* Ca2MgAu3Al4 (space group C222), substitutional Sn impurity at the Al site (site 3 of 3), site fraction 1/12: optB88-vdW density of states within about 0.4 eV of the Fermi level 0.496 states/eV per atom